r²SCAN+rVV10 gives one Xe atom in amorphous H12Si108 (a-Si:H, 10 at.% H) (at one cell's bottleneck, in a ring of 15 Si atoms, centred 1.26 Å from the nearest atom of the undisturbed glass, closest contact Xe to H 2.64 Å, at the transition state) (remark: a learned potential made the glass) a maximum guest harmonic frequency in the frozen-host approximation of 140 cm^-1 and an ω_harm of the guest (2nd highest mode, fixed host) of 80 cm^-1. HSE06 hybrid DFT predicts that the point defect W_Al in alpha-alumina (spin state with total moment 0 μB for defect charge +3 and 1 μB for defect charge +2) (remark: a lower state was found) has a configuration-coordinate difference ΔQ between the q = +3 and q = +2 equilibrium geometries of 1.21 amu^½ Å and a largest atomic displacement between the +3 and +2 charge states of 0.11 Å.